DFT results

| Formula | Symmetry | Case | Method | Remark | Result |
|---|---|---|---|---|---|
| CdSnAsP | I212121, orthorhombic | - | r2SCAN+rVV10 and r2SCAN | - | h⁺ polaron eff. mass 0.27 m_e |
| Ca2PuIr2 | Immm, orthorhombic | - | r2SCAN meta-GGA | - | EFG V_zz (Ir) 20.4 ×10²¹ V/m²; EFG asymmetry parameter η at the Ir site 0.32; magnitude of e²qQ/h at the Ir site 403 MHz; maximum iridium nuclear quadrupole resonance (NQR) frequency 205 MHz |
| La2MnN3 | Immm | - | r2SCAN shifted to the HSE06 gap | - | photon energy hν at the 10 per micron onset of direct absorption 1.23 eV |
| BaLa2Ni9 | R-3m | - | r2SCAN + SOC | - | orbital magnetic moment of barium with spins along c -0.003 μ_B; μ_orb of Ba (spins ∥ a) -0.001 μ_B |
| Ag2HgGeTeS3 | Cm | - | r2SCAN+rVV10 | - | root-mean-square displacement of Ag along one axis at 298 K 0.199 Å; root-mean-square displacement of Hg along one axis at 298 K 0.188 Å; root-mean-square displacement of Ge along one axis at 298 K 0.111 Å; root-mean-square displacement of Te along one axis at 298 K 0.143 Å; root-mean-square displacement of S along one axis at 298 K 0.138 Å |
| VF3 | I41/a, tetragonal | - | r2SCAN + SOC | - | anisotropy constant K -0.0073 MJ/m³; magnetic anisotropy energy (MAE) -0.0032 meV per magnetic atom |
| tetragonal PbTiO3 | P4mm | Ti on Pb's site | r2SCAN with HSE06 band edges | further charges may be stable | classical NMP hole-capture barrier (initial charge state +1) 0.27 eV |
| HfV2Se6 | C2/m, monoclinic | - | r2SCAN + SOC | - | anisotropy constant K 0.052 MJ/m³; magnetic anisotropy energy (MAE) 0.033 meV per magnetic atom |
| tetragonal ZnSnP2(110) covered by cubic SiGe(110) | - | - | r2SCAN+rVV10 | - | interfacial dipole shift 0.10 eV |
| 4H-CdBr2 | - | CB electrons | r2SCAN + SOC | - | peak τ-scaled power factor σS²/τ at 900 K 13 ×10¹⁰ W/(m K² s) |
| a-Sb–Se (20 at.% Sb and 80 at.% Se) | - | - | r2SCAN meta-GGA | - | zero-frequency dielectric constant 14.319 |
| GeOSe | P21/c, monoclinic | at 300 K | r2SCAN+rVV10 | - | median mean free path of heat-carrying phonons 8.6 nm; κ-weighted median phonon relaxation time 4.5 ps |
| ZnInGaO4 | R3m | V on Zn's site | r2SCAN with HSE06 band edges | further charges may be stable | classical NMP hole-capture barrier (initial charge state +2) 0.18 eV; peak emission energy E_em for hole capture at charge +2 (if radiative) 0.88 eV |
| TiNb2Sn | P42/mmc | - | r2SCAN + SOC | - | anisotropy constant K -0.16 MJ/m³; magnetic anisotropy energy (MAE) -0.076 meV per magnetic atom |
| Pt2Cu5 | C2/m | - | r2SCAN meta-GGA | - | EFG V_zz (Pt) 6.05 ×10²¹ V/m²; EFG asymmetry parameter η at the Pt site 0.16 |
| K2Os(OH)6 | P-1 | - | r2SCAN meta-GGA | - | effective mass m_n* for electrons 19° away from [1−1−1] 21 m_e; effective mass m_n* for electrons 4° away from [1−11] 32 m_e |